At the r²SCAN level, an O atom (bonded to 2 In, 1 Ga and 1 Zn; 2.99 Å from the defect) at an O vacancy holding one H (charge +1; as H on metal; the missing O was bonded to 1 In, 2 Ga and 1 Zn; nearest metals Ga at 1.8 Å, Zn at 2.0 Å, Ga at 2.3 Å, In at 2.6 Å and In at 3.3 Å) in amorphous phase of In-Ga-Zn-O with 2:1:3 cation stoichiometry (remark: such values missed their lab check; a learned potential made the glass) shows a ¹⁷O QCC (C_Q) of 2.50 MHz and an EFG asymmetry parameter η of 0.78.

At the HSE06 on r2SCAN geometries (VASP) level, substitutional Sb solute on the Ge site at a coherent (111) twin boundary in Ge (germanium) [Fd-3m] (in the q = +1 charge state) (remark: not checked against measurements) shows an E_seg at the site nearest the fault plane, negative for binding of -0.046 eV.

At the RPBE on rescaled rev-vdW-DF2 geometries level, Sb substituting for one Pt atom at a depth of 4.6 Å in Pt(111) (remark: the same calculation in rev-vdW-DF2 missed its lab check on pure metals) shows a substitutional incorporation energy (Sb source: gaseous SbH3 minus 3/2 H2, Pt sink: crystalline Pt) of -1.64 eV.

According to r2SCAN+rVV10, a 5-atom Co cluster on bare Si(100), with buckled dimers (p(2×2)) (lowest flat-lying form) (remark: an atom lies within the surface; the flat form isn't level) has a minimum intra-cluster Co-Co bond length of 2.32 Å, a shortest distance to a surface Si atom of 2.17 Å, a net spin magnetization of the cluster by Hirshfeld partitioning of 2.8 μB and a metal–support adhesion energy of the whole cluster, with the free cluster held in its adsorbed shape (positive if bound) of 13.07 eV.